DFT results

With r2SCAN+rVV10, we obtain for yttrium silver scandium telluride (YAg3Sc2Te6) (C2/m, #12) a m_e* at 14° from [101] of 0.64 mₑ, a m_e* at 14° from [10−1] of 0.85 mₑ and an effective mass of electrons along the crystallographic b axis of 0.88 mₑ. With r2SCAN+rVV10, we obtain for CrPS3Se (C2/m, #12) a ⟨μ_spin(Cr)⟩ including induced moments of 3 Bohr magnetons. With HSE06 hybrid DFT, we obtain for CoCl2·H2O (Pna21, #33) a computed minimum direct band gap of 4.37 eV. With r2SCAN meta-GGA, we obtain for barium rhodium phosphide (BaRh2P2) (C2/c, #15) a bulk elastic modulus of 119 GPa.